{"compound": "Na2NpGeTe4", "space_group": "P2/m", "method": "r2SCAN+rVV10", "hole eff. mass (b direction) [m_0]": 0.52, "hole effective mass m_h* at 5° from the (100) normal [m_0]": 0.60, "m_h* (5° from c) [m_0]": 1.5}
{"compound": "PmPaSe4", "space_group": "C2/m", "method": "r2SCAN+rVV10", "hole eff. mass (8° from [10−1]) [m_0]": 0.39, "hole eff. mass (b direction) [m_0]": 0.57, "hole mass 28° off the ab-plane normal [m_0]": 1.6}